Q: What does HSE06 give for the (110) face of AuCu<sub>4</sub> (space group I4/mmm, tetragonal) (film thickness 7.7 Å)?
A: The density of states within about 0.2 eV of the Fermi level is 0.224 states/eV per atom.

Q: What does HSE06 give for the (100) face of As<sub>2</sub>BaIrMn (space group I-4m2, tetragonal) (film thickness 7.9 Å) (remark: not the ground state; doubtful: it includes the strain energy of another functional's geometry)?
A: The surface energy is 0.62 J/m2.

Task: estimate the optB88-vdW result for the (010) face of Al<sub>2</sub>In<sub>3</sub>N<sub>3</sub>P<sub>2</sub> (space group Cm, monoclinic) (film thickness 7.2 Å) (remark: doubtful: it includes the strain energy of another functional's geometry).
Answer: surface energy 1.01 J/m2

Q: What does PBEsol give for Al<sub>3</sub>SiSr (space group I4mm, tetragonal)?
A: The density of states within about 0.4 eV of the Fermi level is 0.392 states/eV per atom.

Q: What does HSE06 give for the (110) surface of CuSnSb2 (space group I-42d) (6.5 Å film) (remark: doubtful)?
A: The density of states within about 0.2 eV of the Fermi level is 0.509 states/eV per atom.

Q: What does r2SCAN+rVV10 give for neutral Na<sub>i</sub> in F<sub>6</sub>Na<sub>2</sub>Th (space group P-31m, trigonal) (27-atom supercell, referenced to the pure elements) (remark: doubtful: it includes the strain energy of another functional's geometry)?
A: The formation energy is 1.33 eV.

As measured, O3ScY (amorphous) has a band gap of 6.0 eV (film).
Q: What does r2SCANh give for Nb<sub>Y</sub> in O<sub>3</sub>ScY (space group Pnma, orthorhombic) (12.5% Nb substitution)?
A: The computed widest gap near the Fermi level is 3.263 eV, the computed gap between filled and empty levels is 2.028 eV, the net spin moment of the cell is 2 μB and the largest spin moment on one atom is 1.204 μB.

Q: What does PBEsol give for GaTi<sub>3</sub> (space group Pm-3m, cubic)?
A: The density of states within about 0.2 eV of the Fermi level is 0.938 states/eV per atom.

Q: What does rMS-RPBEl give for Lu<sub>Sc</sub> in IrRh<sub>6</sub>Sc (space group Fm-3m, cubic) (substituted fraction x = 1/4) (remark: doubtful: it includes the strain energy of another functional's geometry)?
A: The substitution energy is 0.62 eV.

Task: estimate the HSE06 result for Pb2MgGeSe3S (space group Pmm2).
Answer: computed band gap 0.80 eV

Task: estimate the HSE12 result for the (101) face of Ge<sub>2</sub>Ru<sub>3</sub>Ta (space group P4/mmm, tetragonal) (film thickness 11.4 Å).
Answer: density of states within about 0.2 eV of the Fermi level 0.279 states/eV per atom

Q: What does PET-OMat-S (machine-learned potential) give for a neutral Al vacancy (site 3 of 4) in InAl2PAs2 (space group P3m1) (48-atom cell, from the pure elements)?
A: The formation energy is 4.16 eV.

Q: What does PBEsol give for a neutral As-on-Sn antisite in SnSi2As4 (space group P-42m) (28-atom cell)?
A: The density of states within about 0.4 eV of the Fermi level is 0.119 states/eV per atom.

Q: What does HSE06 give for a neutral Mo-on-Zr antisite in Ti2ZrMoC4 (space group R3m) (32-atom cell)?
A: The density of states within about 0.4 eV of the Fermi level is 0.222 states/eV per atom.

Task: estimate the HSE06 result for the (11-20) face of Co<sub>2</sub>Ni<sub>7</sub> (space group P-31m, trigonal) (film thickness 6.4 Å) (remark: doubtful: the run may have ended in a false, metastable or unconverged electronic or spin state).
Answer: work function 4.05 eV

Task: estimate the HISS result for Cd<sub>Cr</sub> in CrN (space group I4/mmm, tetragonal) (substituted fraction x = 1/16).
Answer: net spin moment of the cell 2 μB and largest spin moment on one atom 2.609 μB

Task: estimate the PBEsol result for neutral v<sub>Ba</sub> in Ba<sub>4</sub>Ga (space group I4/m, tetragonal) (25-atom supercell).
Answer: density of states within about 0.4 eV of the Fermi level 1.108 states/eV per atom

Task: estimate the PBEsol result for a (100)-oriented orthorhombic NaAgN₂O₄ surface (space group Fdd2) (9.6 Å thick).
Answer: ionization potential 5.65 eV

Measurements on MnS (α, Fm-3m) find an ordered moment of 5 μB (for Mn, low temperature, neutron diffraction).
Task: estimate the PBEsol result for MnS (space group I-4m2, tetragonal).
Answer: largest spin moment on one atom 3.783 μB

Q: What does HSE06 give for the (100) face of layered perovskite O<sub>4</sub>Sr<sub>2</sub>Ti (film thickness 5.8 Å)?
A: The surface energy is 1.14 J/m2.

Q: What does r2SCAN give for L12 AgCu<sub>3</sub>?
A: The density of states within about 0.4 eV of the Fermi level is 0.295 states/eV per atom.

Task: estimate the PBEsol result for Ga<sub>12</sub>Mn (space group Im-3, cubic).
Answer: magnetic moment 0.03 μB/atom

Q: What does N12 give for the (11-20) face of GeO<sub>6</sub>PbTe (space group P312, trigonal) (film thickness 5.1 Å)?
A: The electron affinity is 3.67 eV.

Task: estimate the PBEsol result for CoSn4 (space group P4/nbm).
Answer: volume 21.6 Å³/atom